Computed values

- amorphous WO3 with 4.1 × 10¹⁴ OH/cm² (model of W native oxide), reaction OH* + AcOH → OAc* + H2O (AcOH = acetic acid), 1.46 nm² supercell, gas pressure 10 Pa: transition-state theory on r2SCAN+rVV10 (remark: this method missed its lab check on sticking probabilities; from a constrained structure, not a true saddle; one patch of a glass that a learned potential made; with estimated vibrations) Arrhenius activation energy for reaction from the adsorbed state (250 °C) 1.21 eV, log10 of the pre-exponential factor for the reaction from the adsorbed state in s⁻¹ at 250 °C 14.1, common logarithm of the forward reaction rate coefficient (per second, from the adsorbed state) at 250 °C 2.4, base-10 logarithm of the reactive sticking coefficient, 250 °C -5.3
- clean W(110) surface, reaction Hf(OtBu)4 → C16H35HfO4* + H* (by C-H scission; Hf(OtBu)4 = tetrakis(tert-butoxo)hafnium) at a full inhibitor layer of butanal (bound by butanal → C4H7O* + ½ H2; 4.0 per nm²), 1.48 nm² supercell, gas pressure 10 Pa: transition-state theory on r2SCAN+rVV10 (remark: not checked against measurements; with estimated vibrations) Arrhenius activation energy for reaction from the adsorbed state (250 °C) 2.29 eV, log10 of the pre-exponential factor for the reaction from the adsorbed state in s⁻¹ at 250 °C 9.7, common logarithm of the forward reaction rate coefficient (per second, from the adsorbed state) at 250 °C -12.3, log10 of the rate constant of the reverse reaction in s⁻¹ at 250 °C 6.3, base-10 logarithm of the reactive sticking coefficient, 250 °C -26.7
- a-SiO2 (4.1 OH/nm²), reaction O-H* + MoF6 → O-MoF5* + HF at a full inhibitor layer of acetylacetone (enol) (bound by Hacac → C5H7O2* + H*; 0.7 per nm²), 1.45 nm² supercell, gas pressure 10 Pa: transition-state theory on optB88-vdW//r2SCAN+rVV10 (remark: not checked against measurements; one patch of a glass that a learned potential made; the slab has a lower form; with estimated vibrations) Arrhenius activation energy for reaction from the adsorbed state (400 °C) 0.90 eV, common logarithm of the forward reaction rate coefficient (per second, from the adsorbed state) at 400 °C 5.7, log10 of the rate constant of the reverse reaction in s⁻¹ at 400 °C 7.7, Arrhenius-form activation energy for release of the gaseous product from the surface at 400 °C 0.31 eV, 400 °C desorption rate constant of the gaseous product, as log10(k/s⁻¹) 12.8, base-10 logarithm of the reactive sticking coefficient, 400 °C -4.4
- amorphous HfO2 with 6.7 OH per nm², reaction [C4H10O3Si]H* + HfCp(NMe2)3 → [C4H10O3Si]Hf(C5H5)(NMe2)2* + HNMe2 (HfCp(NMe2)3 = (cyclopentadienyl)tris(dimethylamido)hafnium) at a full inhibitor layer of butyltrihydroxysilane (bound by Si(nBu)(OH)3 + OH* → SiC4H11O3* + H2O; 4.2 per nm²), less one molecule per cell,, 1.19 nm² cell, gas at 10 Pa: transition-state theory on rev-vdW-DF2//r2SCAN+rVV10 (remark: not checked against measurements; an unconfirmed saddle; one patch of a glass that a learned potential made; the reference layer relaxed to a lower form; with estimated vibrations) Arrhenius activation energy for reaction from the adsorbed state (250 °C) 0.12 eV, common logarithm of the forward reaction rate coefficient (per second, from the adsorbed state) at 250 °C 9.8, log10 of the rate constant of the reverse reaction in s⁻¹ at 250 °C 9.6, base-10 logarithm of the reactive sticking coefficient, 250 °C -3.0
- Si(100)-(2×1), with one H on each dimer atom, reaction Si-H* + HfCp2Me2 → Si-Hf(C5H5)2Me* + CH4 (HfCp2Me2 = bis(cyclopentadienyl)dimethylhafnium), 1.18 nm² cell, gas at 10 Pa: transition-state theory on r2SCAN+rVV10 (remark: this method missed its lab check on sticking probabilities) Arrhenius activation energy for reaction from the adsorbed state (250 °C) 0.96 eV, log10 of the pre-exponential factor for the reaction from the adsorbed state in s⁻¹ at 250 °C 11.3, common logarithm of the forward reaction rate coefficient (per second, from the adsorbed state) at 250 °C 2.0, log10 of the rate constant of the reverse reaction in s⁻¹ at 250 °C -5.6, base-10 logarithm of the reactive sticking coefficient, 250 °C -11.4
- clean Cu(111) surface, reaction HfCp(NMe2)3 → C11H22HfN3* + H* (by C-H scission; HfCp(NMe2)3 = (cyclopentadienyl)tris(dimethylamido)hafnium) at a full inhibitor layer of 1-hexyne (bound by BuCCH → C6H9* + ½ H2; 6.1 per nm²), 1.48 nm² supercell, gas pressure 10 Pa: transition-state theory on r2SCAN+rVV10 (remark: not checked against measurements; a surface atom is drawn up, over an unknown barrier; from a constrained structure, not a true saddle; with estimated vibrations) Arrhenius activation energy for reaction from the adsorbed state (250 °C) 4.66 eV, log10 of the pre-exponential factor for the reaction from the adsorbed state in s⁻¹ at 250 °C 12.7, common logarithm of the forward reaction rate coefficient (per second, from the adsorbed state) at 250 °C -32.1, base-10 logarithm of the reactive sticking coefficient, 250 °C -47.7
- clean Ru(0001) surface, reaction HfCp2Me2 → C12H15Hf* + H* (by C-H scission; HfCp2Me2 = bis(cyclopentadienyl)dimethylhafnium) at a full inhibitor layer of pyridine (bound by pyridine → pyridine*; 2.5 per nm²), 1.57 nm² supercell, gas pressure 10 Pa: transition-state theory on optB88-vdW//r2SCAN+rVV10 (remark: not checked against measurements; the inhibitors move aside, over an unknown barrier; with estimated vibrations) Arrhenius activation energy for reaction from the adsorbed state (250 °C) 1.63 eV, common logarithm of the forward reaction rate coefficient (per second, from the adsorbed state) at 250 °C -5.1, log10 of the rate constant of the reverse reaction in s⁻¹ at 250 °C 2.6, base-10 logarithm of the reactive sticking coefficient, 250 °C -15.4
- AlN(0001) surface terminated by NH2 on three quarters of the top Al and by NH3 on the remaining quarter, reaction N-H* + Mo(NtBu)2(NMe2)2 → N-Mo(NtBu)2(NMe2)* + HNMe2 (Mo(NtBu)2(NMe2)2 = bis(tert-butylimido)bis(dimethylamido)molybdenum), 1.00 nm² supercell, gas pressure 10 Pa: transition-state theory on r2SCAN+rVV10 (remark: this method missed its lab check on sticking probabilities; a lower path may exist; crowded by its periodic images; the polar slab has an unscreened field) Arrhenius activation energy for reaction from the adsorbed state (250 °C) 1.15 eV, log10 of the pre-exponential factor for the reaction from the adsorbed state in s⁻¹ at 250 °C 8.9, common logarithm of the forward reaction rate coefficient (per second, from the adsorbed state) at 250 °C -2.2
- a-Al2O3 (7.2 OH/nm²), reaction [C4H7O2]* + Mo(CO)6 → [C4H7O2]Mo(CO)5* + CO at a full inhibitor layer of butanoic acid (bound by nPrCOOH + OH* → C4H7O2* + H2O; 4.5 per nm²), 1.11 nm² supercell, gas pressure 10 Pa: transition-state theory on HSE06-D3(BJ)//r2SCAN+rVV10 (remark: not checked against measurements; one patch of a glass that a learned potential made; the slab has a lower form; with estimated vibrations) Arrhenius activation energy for reaction from the adsorbed state (250 °C) 1.69 eV, common logarithm of the forward reaction rate coefficient (per second, from the adsorbed state) at 250 °C -4.1, log10 of the rate constant of the reverse reaction in s⁻¹ at 250 °C 9.9, base-10 logarithm of the reactive sticking coefficient, 250 °C -16.7
- hydroxylated ZrO2(-111) in the monoclinic phase, with 4.5 bridging OH/nm², reaction O-H* + MoO2Cl2 → O-MoO2Cl* + HCl at a full inhibitor layer of bis(dimethylamino)dimethylsilane (bound by SiMe2(NMe2)2 + H* → SiC4H12N* + C2H7N; 2.3 per nm²), less one molecule per cell,, 1.33 nm² supercell, gas pressure 10 Pa: transition-state theory on HSE06-D3(BJ)//r2SCAN+rVV10 (remark: not checked against measurements; from a constrained structure, not a true saddle; the true top may be higher; with estimated vibrations) Arrhenius activation energy for reaction from the adsorbed state (400 °C) 0.58 eV, common logarithm of the forward reaction rate coefficient (per second, from the adsorbed state) at 400 °C 8.9, log10 of the rate constant of the reverse reaction in s⁻¹ at 400 °C 9.7, base-10 logarithm of the reactive sticking coefficient, 400 °C 0.0
- H-terminated 4H-SiC(0001) (one H per surface Si atom), reaction Si-H* + RuCp2 → Si-Ru(C5H5)* + CpH (RuCp2 = bis(cyclopentadienyl)ruthenium), 0.98 nm² supercell, gas pressure 10 Pa: transition-state theory on r2SCAN+rVV10 (remark: this method missed its lab check on sticking probabilities; a higher saddle may lie on the way; on the hexagonally stacked one of this polytype's two terraces) Arrhenius activation energy for reaction from the adsorbed state (250 °C) 3.06 eV, log10 of the pre-exponential factor for the reaction from the adsorbed state in s⁻¹ at 250 °C 13.0, common logarithm of the forward reaction rate coefficient (per second, from the adsorbed state) at 250 °C -16.5, log10 of the rate constant of the reverse reaction in s⁻¹ at 250 °C 9.0, base-10 logarithm of the reactive sticking coefficient, 250 °C -29.8
- Cu2O(100) with 5.6 bridging OH per nm² (a model of copper's native oxide), reaction O-H* + AlMe2(OiPr) → O-AlMe2* + iPrOH (AlMe2(OiPr) = isopropoxodimethylaluminium), 1.43 nm² cell, gas at 10 Pa: transition-state theory on r2SCAN+rVV10 (remark: this method missed its lab check on sticking probabilities; includes a rearrangement of the surface) Arrhenius activation energy for reaction from the adsorbed state (250 °C) 0.50 eV, log10 of the pre-exponential factor for the reaction from the adsorbed state in s⁻¹ at 250 °C 13.5, common logarithm of the forward reaction rate coefficient (per second, from the adsorbed state) at 250 °C 8.6